Computed values

When tetragonal Ta2Si (space group I4/mcm) (-1.2% uniaxial strain parallel to [100]) is calculated with LDA, the N(E) within ~0.2 eV of EF is 0.568 states/eV per atom.

We ran MS-B86bl on Ba2Au (space group Amm2) and found that its N(E) within ~0.2 eV of EF is 0.858 states/eV per atom and its mean carrier speed at the Fermi energy is 3.427 10⁵ m/s.

We ran r²SCAN+rVV10 on B2 AlRu and found that its N(E) within ~0.2 eV of EF is 0.742 states/eV per atom, its mean carrier speed at the Fermi energy is 5.912 10⁵ m/s, its ħω_p (directional average) is 8.081 eV and its directionally averaged resistivity–mean free path product is 5.520 10⁻¹⁶ Ω m².

When RuGe2 (space group C2/m) (+0.5% uniaxial strain along [100]) is calculated with PBEsol, the N(E) within ~0.2 eV of EF is 0.219 states/eV per atom, the E_strain is 0.321 meV atom⁻¹ and the uniaxial stress (+ tensile, − compressive) is 1.475 GPa.

When CaLaIr2 (space group Fm-3m) is calculated with mBEEF, the N(E) within ~0.2 eV of EF is 0.531 states/eV per atom and the mean carrier speed at the Fermi energy is 6.822 10⁵ m/s.

We ran MS2 on hexagonal ZnLiLa2Si2 (space group P-6m2) (with the lattice vectors of La2CuZnSi2) and found that its N(E) within ~0.2 eV of EF is 0.699 states/eV per atom.

When TiAs (space group P63/mmc) (+3% uniaxial strain along [11-20]) is calculated with LDA, the N(E) within ~0.2 eV of EF is 0.436 states/eV per atom, the E_strain is 6.910 meV atom⁻¹ and the uniaxial stress (+ tensile, − compressive) is 4.469 GPa.

When monoclinic PtMo (space group P21/m) is calculated with PBEsol, the N(E) within ~0.2 eV of EF is 0.847 states/eV per atom, the ħω_p (directional average) is 6.103 eV and the directionally averaged resistivity–mean free path product is 6.919 10⁻¹⁶ Ω m².

When AuIn2SnBi (space group P3m1) is calculated with LDA, the N(E) within ~0.2 eV of EF is 0.504 states/eV per atom.

We ran PBEsol on CuAl7 (space group Pmmm) (on the lattice of AgAl7) and found that its N(E) within ~0.2 eV of EF is 0.401 states/eV per atom.

When orthorhombic IrCr (space group Pmma) is calculated with PBEsol, the N(E) within ~0.2 eV of EF is 0.861 states/eV per atom and the mean carrier speed at the Fermi energy is 3.896 10⁵ m/s.

When tetragonal RhMnHf2 (space group P4/mmm) (-1.6% uniaxial strain parallel to [110]) is calculated with HSE06, the N(E) within ~0.2 eV of EF is 0.208 states/eV per atom, the mean carrier speed at the Fermi energy is 4.605 10⁵ m/s, the E_strain is 3.297 meV atom⁻¹ and the uniaxial stress (+ tensile, − compressive) is -3.905 GPa.

When orthorhombic NbTa2B4 (space group Immm) is calculated with PBEsol, the N(E) within ~0.2 eV of EF is 0.275 states/eV per atom, the VRH shear modulus G is 225.9 GPa, the VRH Young's modulus is 543.1 GPa, the VRH Poisson's ratio is 0.202, the polycrystalline longitudinal sound velocity is 7.237 km s⁻¹ and the polycrystalline shear wave velocity is 4.423 km s⁻¹.

When Zr4AgZn (space group P4/mmm) (on the lattice of Ti4AgZn) is calculated with rMS-RPBEl, the N(E) within ~0.2 eV of EF is 0.702 states/eV per atom.

When RhAl2In (space group I-4m2) is calculated with HISS, the N(E) within ~0.2 eV of EF is 0.396 states/eV per atom and the mean carrier speed at the Fermi energy is 4.487 10⁵ m/s.

We ran PBEsol on trigonal Zr4Ge2CN (space group P-3m1) (with the lattice vectors of Zr4Sn2CN) and found that its N(E) within ~0.2 eV of EF is 0.393 states/eV per atom.